fcc zirconium
functional: r2SCAN
300 K resistivity of 8-nm-wide square nanowires from r2SCAN, corrected for spin-orbit interaction where applicable: 39.8 micro-ohm cm
Drude relaxation time at 300 K: 3.4 fs
Ziman resistivity ρ_e-ph at T = 77 K (r²SCAN plus SOC correction, if any): 6.66 micro-ohm cm
ħω_p (r²SCAN): 6.54 eV
temperature coefficient of the phonon-limited resistivity at 300 K (r2SCAN, with any spin-orbit correction): 0.348 % per K
resistivity anisotropy ρ_max/ρ_min (r2SCAN, with any spin-orbit correction): 1.00

Y2Hf2N3 (R-3m), spin-orbit: if heavy
functional: the Boltzmann equation for a metal (on r2SCAN's electron-phonon coupling, with PBEsol's spin-orbit correction)
phonon-limited electrical resistivity at 300 K (r2SCAN, including any spin-orbit correction): 54.95 micro-ohm cm
ρ_ph(300 K) along the best-conducting direction (r2SCAN, SOC-corrected where applicable): 53.92 micro-ohm cm
resistivity anisotropy ρ_max/ρ_min (r2SCAN, with any spin-orbit correction): 1.06
electron MFP at 300 K (r²SCAN, incl. SOC correction if any): 4.8 nm
Drude relaxation time at 300 K (r2SCAN, with any spin-orbit correction): 9.9 fs
300 K resistivity of 8-nm-wide square nanowires from r2SCAN, corrected for spin-orbit interaction where applicable: 73.3 micro-ohm cm

Pd3Zn4 (R-3)
functional: r2SCAN
incompressibility: 147 GPa

As2Se2S (C2/m)
functional: HSE06+D3
calculated min. direct gap: 1.18 eV
D_calc: 5.18 g/cm3
decomposition energy (negative if stable): 27 meV/atom

hexagonal close-packed titanium (10-13)
functional: r2SCAN
E_surf: 2.2 J m⁻²
measured: Ti (P63/mmc): mean surface energy 1.7 J/m²

AgCdAlTe3 (I-42d)
functional: HSE06
calculated min. direct gap: 1.78 eV

SrVSe3 (001) (P2_1)
functional: r2SCAN
remark: perhaps lowered by a distortion
E_surf: 0.3 J m⁻²

Li2BaSiTe4 (I-42m)
functional: r2SCAN
calculated band gap E_g: 1.1 eV

Sc4Ni2In5 (P2/m)
functional: r2SCAN
r2SCAN electron-phonon resistivity at 300 K in the lowest-resistivity direction: 18.65 micro-ohm cm

NaLiGa2Si4O12 (C2)
functional: HSE06
a-axis lattice thermal conductivity at 300 K (BTE, HSE06): 2.56 W/m-K
lattice thermal conductivity along the b axis at 300 K from the Boltzmann transport equation with HSE06: 2.90 W/m-K
κ_L,c (300 K, BTE, HSE06): 4.24 W/m-K
phonon MFP at 50% of cumulative κ_L at 300 K from the HSE06 Boltzmann transport equation: 14.8 nm
isotopically pure mean κ_L at 300 K (HSE06, BTE): 3.30 W/m-K
relative contribution of four-phonon processes to the scattering of heat-carrying modes at 300 K, from the Boltzmann transport equation with HSE06: 15.5 %

TiIr3Al2 (P4/mmm)
functional: r2SCAN
volume per atom: 14 Å^3/atom

AuGeTe (Pmn2_1)
functional: optB86b-vdW
exfoliation energy per unit area: 26.0 meV/Å²

ZrMoP (P4/nmm)
functional: PBEsol, harmonic
lowest Γ-point optical phonon frequency (PBEsol, negative if imaginary): 72 cm-1
highest Γ-point phonon frequency without LO-TO splitting (PBEsol): 401 cm-1
PBEsol frequency of the softest cell-doubling mode (negative values denote imaginary modes): 25 cm-1
PBEsol minimum phonon frequency ω_min (negative if imaginary, otherwise set to 0): 0 cm-1
upper edge of the PBEsol phonon spectrum: 412 cm-1
centroid of the PBEsol phonon density of states: 222 cm-1

KCdScTe3 (Cmcm)
functional: HSE06
calculated min. direct gap: 1.79 eV

Ge2Te3 (C2/c)
functional: HSE06
calculated band gap E_g: 1.5 eV

ordered Zr0.5Ti0.5N (P4/mmm)
functional: r2SCAN
superconducting gap variation across the Fermi surface (r2SCAN, SOC-corrected where applicable): 47 %
London magnetic penetration depth of the defect-free crystal (r2SCAN plus any SOC correction): 37 nm
r2SCAN superconducting coherence length in the clean limit, including any spin-orbit correction: 28 nm
λ_ep⟨(ħω)²⟩ in r²SCAN, including any correction for spin–orbit coupling: 1108 meV²
logarithmic moment ω_log of the Eliashberg spectral function at the r2SCAN level, after any spin-orbit correction: 23.3 meV

K2ZnO2 (Ibam)
functional: r2SCAN
D_calc: 3.49 g/cm3
decomposition energy (negative if stable): -18 meV/atom
E_coh per atom: 3.25 eV atom⁻¹
measured: density 3.36 g/cm³ (single crystal, directly measured, not X-ray)

SrMg4Ga2 (Cmmm)
functional: r2SCAN
volume per atom: 24 Å^3/atom

Sr3CaTi4O12 (C2)
functional: r2SCAN with the gap of HSE06, with independent particles
film extinction coefficient at 633 nm: 0.00
n_film(633 nm): 2.29

Zr5NbC6 (C2/m)
functional: r2SCAN
ΔH_f: -1.0 eV atom⁻¹

LiTbO2 (Pnma)
functional: r2SCAN
incompressibility: 127 GPa

calcium pyroniobate (Cmcm)
functional: r2SCANh
ε_inf: 4.31
lowest optical phonon frequency at Γ: -159 cm-1
highest Γ-point phonon frequency including LO–TO splitting: 907 cm-1

monoclinic gallium sesquiselenide (010)
functional: r2SCAN
E_surf: 0.4 J m⁻²

Zr3GaC (Cmcm)
functional: r2SCAN
300 K resistivity of 8-nm-wide square nanowires from r2SCAN, corrected for spin-orbit interaction where applicable: 26.7 micro-ohm cm
Drude relaxation time at 300 K (r2SCAN, with any spin-orbit correction): 8.4 fs
Ziman resistivity ρ_e-ph at T = 77 K (r²SCAN plus SOC correction, if any): 5.91 micro-ohm cm
ħω_p (r2SCAN, incl. any SOC correction): 3.78 eV
temperature coefficient of the phonon-limited resistivity at 300 K (r2SCAN, with any spin-orbit correction): 0.377 % per K
ρ_max/ρ_min over crystal directions: 3.77

Fe7Ir (Im-3m)
functional: r2SCAN
largest atom-resolved magnetic moment: 2.92 μ_B
magnetization: 2.38 T
absolute spin polarisation at the Fermi level: 66 %
energy change from FM to the most stable non-FM ordering: 159 meV per magnetic atom

PdIn4 (001) (P4/nbm)
functional: r2SCAN+rVV10
E_surf: 0.6 J m⁻²

ScTiNi2Sn2 (R3m)
functional: r2SCAN, from the optical spectrum
Drude plasma frequency: 2.57 eV

double perovskite barium nickel tungstate (111)
functional: r2SCAN+U
E_surf: 1.1 J m⁻²

SmCu4P2 (P4_2/mnm)
functional: r2SCAN
D_calc: 7.71 g/cm3
decomposition energy (negative if stable): -7 meV/atom
density of states at the Fermi level: 0.26 per eV per atom

AgMg2InS4 (Pmn2_1), temperature: 300
functional: Boltzmann equation in the hybrid HSE06
average lattice thermal conductivity at 300 K from the Boltzmann transport equation (HSE06): 2.89 W/m-K
smallest principal value of the HSE06 BTE lattice thermal conductivity tensor at 300 K: 2.36 W/m-K
κ_L,max/κ_L,min at 300 K (HSE06, BTE): 1.46
average frequency-normalised phonon broadening at 300 K at the HSE06 level: 2.2 %
relative coherence contribution to the lattice thermal conductivity at 300 K (HSE06): 5.19 %

RbMo3Cl7 (C2/c)
functional: r2SCAN+U+rVV10
net magnetic moment μ: 0.0 μB/atom

LiSbTeO6 (0001) (P-31c)
functional: r2SCAN
E_surf: 0.2 J m⁻²